Calculated properties

Q: What does HSE06 give for BaSi2B2O8 (P-3)?
A: The calculated direct band gap is 7.13 eV.

Q: What does HSE06 give for La6NiBr10 (P-1)?
A: The calculated direct band gap is 0.41 eV.

Q: What does r2SCAN+rVV10 give for Fe2HfBr10 (C2/m)?
A: The calculated direct band gap is 0.59 eV.

Q: What does r2SCAN+rVV10 give for NaClO4·H2O (C2/c)?
A: The calculated direct band gap is 6.32 eV.

Task: estimate the HSE06 result for Be2GaPTe2 (P63mc).
Answer: calculated direct band gap 1.89 eV

Task: estimate the r2SCAN result for BaFe4O7 (P312).
Answer: calculated direct band gap 1.37 eV

Task: estimate the HSE06 result for TlCuS (Pnma).
Answer: calculated direct band gap 0.85 eV

Task: estimate the HSE06 result for SrH3BO4 (Cc).
Answer: calculated direct band gap 7.16 eV

Q: What does HSE06 give for Al3PS3 (Cc)?
A: The calculated direct band gap is 3.01 eV.

Q: What does PBE0 give for NaLuHgF6 (P-1)?
A: The calculated direct band gap is 6.07 eV, the calculated SOC-corrected band gap is 5.87 eV, the theoretical density is 7.67 g/cc and the decomposition energy (negative if stable) is 4 meV atom⁻¹.

Task: estimate the HSE06 result for ZrOS (R-3m).
Answer: calculated direct band gap 3.25 eV

Q: What does HSE06 give for KAuSe2 (P2/m)?
A: The calculated direct band gap is 1.41 eV.